We ran rev-vdW-DF2 on Bi3InS6 [R3m] and found that its ΔH_f is -0.44 eV atom⁻¹.
When Ca3 Ge1 N3 [R-3] (start: r²SCAN) is calculated with GW (G₀W₀@r2SCAN), the calculated band gap is 1.49 eV.
We ran r2SCAN on MoSi2-type Hf2Cu (116) and found that its E_vac − E_F is 3.47 eV.
We ran r2SCAN on a neutral Al vacancy in Zr6Rh7Al16 [Fm-3m] and found that its vacancy-induced change in total magnetic moment is -3.28 Bohr magnetons.
When cubic zinc telluride is calculated with r2SCAN, the calculated band gap is 1.77 eV. In the lab, it shows a band gap of 2.25 eV (zinc blende).
When Ba4 K1 O5 [Immm] is calculated with r2SCAN+rVV10 (remark: the magnetic order is undecided), the net magnetization is 0.10 μB per atom.
When Ag1 Ca1 (010) [Cmcm] is calculated with RPBE, the RPBE E_ads(N2, molecular) is -0.15 eV.
We ran HSE06 on CsTmHgS3 [Cmcm] (remark: 4f levels left out) and found that its calculated direct band gap is 3.06 eV and its calculated SOC-corrected band gap is 3.04 eV.
When antimony on the zirconium site (Sb_Zr) in orthorhombic perovskite lead zirconate [Pbam] is calculated with r2SCAN, against HSE06's band edges, the donor level below the CBM is 1.00 eV, the acceptor ionization energy is 2.86 eV and the min(E_T − E_V, E_C − E_T) for the deepest defect level is 1.00 eV.
When Na3Cu2H6 [I4/mmm] is calculated with r2SCAN, for its lowest face, the surface energy is 0.21 J/m² and the WF is 2.43 eV.
When Gd7 Mo12 O48 Pr1 [Cm] is calculated with r2SCAN, the ΔH_f is -2.69 eV atom⁻¹.
We ran r2SCAN+rVV10 on Ga2 Mg1 N4 Si1 [I-42m] and found that its ΔH_f is -1.03 eV atom⁻¹.
When B10 Fe1 Th2 (201) [Pbam] is calculated with r2SCAN, the ΔE_O* (r2SCAN) is -1.747 eV.
When Ag16 Be7 Cd1 Ge8 S32 [I-4] is calculated with r2SCANh, the theoretical density is 4.53 g/cm³ and the formation energy with respect to competing phases is 6 meV/atom.
We ran r2SCAN+D4 on Bi1 Ge1 Te3 [P-31m] and found that its calculated band gap is 0.59 eV.
When Nb2 Re1 Ta1 [Immm] is calculated with r2SCAN, the average volume per atom is 17.0 Å3/atom.